r2SCAN+rVV10 run on 6-cation-layer rutile (P42/mnm) TiO2(110) slab in vacuum, 2×1 cell, bare, doped with 1 Be for Ti and 1 O vacancy per 38 Å² cell, dopants in the second cation layer (remark: not checked against measurements) finished: solution energy (taking up wurtzite BeO and giving off rutile TiO2) = 2.347 eV per Be, ΔE_vac(doped) − ΔE_vac(undoped) with ΔE_vac taken as dopant-side face minus far face = 0.06 eV